Computed values

clean (0001) face of Al₂O₃ in the alpha phase, surface Al atom (bonded to H and 3 O; 0.6 Å above the adsorbate-free surface's top heavy atom) beside reacted trisilylamine (split into H8NSi3 (on Al and O) and H (on Al)), coverage 0.73 × 10¹⁴ cm⁻²; HSE06 ΔSCF on r²SCAN+rVV10 geometries (remark: its lab check passed, but had no case like this; other products may be lower); Al 2p3/2 relative binding energy (substrate line set to zero): -1.02 eV